1. amorphous Zn2SiO4, reaction Zn-O + HF → Zn-F + H-O of one molecule with one Zn-O bond, at one 2.03 Å bond picked for a low product, with the attacked Zn bonded to 4 O, and the leaving O to 1 Si and 2 Zn at angles of 91° and 139° to the bond: PBE0-D3(BJ) on r2SCAN+rVV10 geometries (remark: a learned potential made the glass; the molecule splits at another bond first; the attacked bond doesn't fully break) computed gap of the cell at Γ (in the product) 4.83 eV
2. Ru migration along a Σ3 [1-10](112) symmetric tilt boundary of bcc-Mo: DFT (r2SCAN) (remark: this method missed its lab check) activation energy including any defect formation (along [1-10]) 3.91 eV, activation energy including any defect formation (along [11-1]) 3.92 eV, activation energy in the easiest direction minus the bulk's -0.02 eV, activation energy in the easiest direction minus the bulk's, plus the segregation energy -0.45 eV
3. silicon dangling bond with two Si neighbors and one O neighbor, near the interface between Si(001) and Al2O3, 0.6 Å into the Si from interface 1, the upper (001) face of Si against Al2O3, total charge 0, reaction: Si-H → bare Si + H on a nearby anion: r2SCAN + transition-state theory with a kT/h prefactor (remark: one path at one site in one model; the same calculation in HSE06 missed its lab check) log10 of the zero-point-corrected forward rate per second (at 125 °C) -10.5, log10 of the zero-point-corrected forward rate per second (at 400 °C) -0.7
4. ordered Hf0.5Zr0.5O2 (space group Pc), (Si(Hf) + W(Hf)) complex, polar orthorhombic phase, Hf and Zr in alternate (001) planes, charge -1, spin 3/2, about C1 symmetry, nucleus: O with 1 Si at 1.67 Å and 2 Zr at 2.16 to 2.32 Å, 3.15 Å from the atom with the most spin: r2SCAN on HSE06 geometries quadrupole coupling eQVzz/h of ¹⁷O -4.55 MHz, net spin on the atom (in its Voronoi cell) 0.031 electrons